{"formula": "ordered GeS0.5Se1.5", "sg": "C2, No. 5", "xc": "PET-MAD-S 1.6 (machine-learned potential)", "frequency of the lowest Γ-point optical mode (negative values denote imaginary frequencies) [cm^-1]": 60.73}
{"formula": "VSe2", "case": "sheet, -1% biaxial strain in its plane", "xc": "GGA-PBE", "frequency of the lowest Γ-point optical mode (negative values denote imaginary frequencies) [cm^-1]": 120.1}
{"formula": "TaNbN", "sg": "P3m1", "xc": "PET-OMAD-S (machine-learned potential)", "frequency of the lowest Γ-point optical mode (negative values denote imaginary frequencies) [cm^-1]": 103.2}
{"formula": "NaIn2", "sg": "I4/mmm, No. 139", "xc": "GGA-PBEsol", "frequency of the lowest Γ-point optical mode (negative values denote imaginary frequencies) [cm^-1]": 61.18}